Calculated properties

BaPtGeO6 [P312], at 600 K | r2SCAN | κ$_{lat}$: 2.3 W/mK | κ$_{L}$ (isotopically pure): 2.3 W/mK | lattice thermal conductivity at a grain size of 100 nm: 2.0 W/mK | phonon thermal diffusivity: 0.89 mm²/s | C$_{V}$: 2.61 MJ/(m³ K) | mode-heat-capacity-weighted average anharmonic linewidth as a percentage of frequency: 4.0
Lu6IrO12 [R-3], at 600 K | r2SCAN | κ$_{L}$,a: 2.1 W/mK | lattice thermal conductivity along [010]: 2.1 W/mK | lattice thermal conductivity along the c axis: 2.5 W/mK
WC-type zirconium monotelluride, at 600 kelvin | r2SCAN (remark: metallic, and in good metals electrons carry most of the heat; the lattice part leaves out scattering by electrons, so may be too high) | κ$_{lat}$: 12 W/mK | κ$_{L}$ (isotopically pure): 13 W/mK | lattice thermal conductivity at a grain size of 100 nm: 8.3 W/mK | phonon thermal diffusivity: 7.2 mm²/s | C$_{V}$: 1.69 MJ/(m³ K) | mode-heat-capacity-weighted average anharmonic linewidth as a percentage of frequency: 0.77
Ga$_{2}$BaGe$_{2}$O$_{8}$ [No. 14], at 600 kelvin | r2SCAN | κ$_{L}$,a: 1.4 W/mK | lattice thermal conductivity along [010]: 1.3 W/mK | lattice thermal conductivity along the c axis: 1.4 W/mK